Simulation summary

Formula & Symmetry & System & Functional & Remark & Result \\
\hline
α-quartz silica & P3221 & substitutional Al on the Si site adjacent to Cu in an interstitial position, charge 0, atom: O with 1 Si at 1.61 Å, 1 Al at 1.77 Å and 1 Cu at 2.11 Å, 1.8 Å from the defect & HSE06 ΔSCF on r2SCAN geometries & such values missed their lab check & core-level O 1s binding-energy shift (relative to the perfect crystal) -0.79 eV \\
adsorbate-free Ta (110) facet & - & surface Ta atom (bonded to 10 Ta, and to Cl of the adsorbate; 0.1 Å above the adsorbate-free surface's top heavy atom; one of 9 alike) beside the adsorbed product of the step TaCl5 → TaCl4* + Cl*, surface coverage 0.81 nm⁻² & r2SCAN ΔSCF on r2SCAN+rVV10 geometries & its lab check passed, but had no case like this; the product may have lower forms & core-level Ta 4f7/2 binding energy (from the Fermi level, calibrated to one measured line) 22.15 eV; core-level Ta 4f7/2 binding-energy shift (relative to the substrate's own line) 0.58 eV; initial-state part of the Ta 4f7/2 shift (relative to the substrate's own line) 0.71 eV; final-state (screening) part of the Ta 4f7/2 shift (relative to the substrate's own line) -0.13 eV \\